Calculated properties

compound; symmetry; theory; result
monoclinic HMn₂O₄; P2₁; r²SCAN+U; "theoretical density 4.74 g/cm3; E_hull (compound itself excluded from the hull) 43 meV/atom; DOS at the Fermi level 0.14 per eV per atom"
triclinic BF₆IS₂; P1; r²SCAN+D3; theoretical density 2.77 g/cm3